According to LDA, a neutral Th-site vacancy (V_Th) in Th-Pd-Al compound ThPdAl (P-62m, hexagonal) (Th-rich conditions) has a formation energy of 3.1 eV.

According to r2SCAN, a neutral Mn-site vacancy (V_Mn) in Mn-Pt-Al compound MnPtAl (P63/mmc, hexagonal) (Mn-rich conditions) has a formation energy of 1.5 eV.

According to r2SCAN+rVV10, a neutral Ag-site vacancy (V_Ag) in ScAgPo2 (P3m1, trigonal) (Ag-rich conditions) has a formation energy of -0.6 eV.

According to r2SCAN, a neutral Mn vacancy in Y2MnIr3 (P63/mmc) (Mn-rich) has a formation energy of 2.5 eV.

At the r2SCAN level, a neutral Zn-site vacancy (V_Zn) in gadolinium zinc germanide GdZnGe (P63/mmc, hexagonal) (Zn-rich conditions) shows a formation energy of 1.0 eV.

At the r2SCAN level, a neutral Sn vacancy in HoPdSn (P-62m) (Sn-rich) shows a formation energy of 2.4 eV.

At the r2SCAN+rVV10 level, a neutral Se vacancy in Mg2Cd3Se5 (Cmc21) (Se-rich) shows a formation energy of 3.0 eV.

According to r2SCAN+rVV10, a neutral S-site vacancy (V_S) in Zn2TeS (Cm, monoclinic) (S-rich conditions) has a formation energy of 3.8 eV.

According to r2SCAN, a neutral Bi-site vacancy (V_Bi) in SrCaYBiO6 (P-1, triclinic) (Bi-rich conditions) has a formation energy of 9.3 eV.

At the r2SCAN level, a neutral O vacancy in monticellite (CaMgSiO4) (Pnma) (O-rich) shows a formation energy of 6.2 eV.

At the r2SCAN level, a neutral N-site vacancy (v_N) in hexagonal V2N (N-rich conditions) shows a formation energy of 3.7 eV.

According to r2SCAN, a neutral Mg vacancy in Mg6HfS8 (Fm-3m) (Mg-rich) has a formation energy of 5.3 eV.

At the r2SCAN level, a neutral Hf-site vacancy (V_Hf) in hafnium tantalum silicide HfTaSi (Fmmm, orthorhombic) (Hf-rich conditions) shows a formation energy of 3.0 eV.

According to r2SCAN+rVV10, a neutral Ga-site vacancy (V_Ga) in 4H-GaSe (Ga-rich conditions) has a formation energy of 2.7 eV.

According to r2SCAN, a neutral O vacancy in LaAgO2 (R-3m) (O-rich) has a formation energy of 4.4 eV.

At the r2SCAN level, a neutral Si vacancy in Gd2Si2O7 (Pnma) (Si-rich) shows a formation energy of 12.2 eV.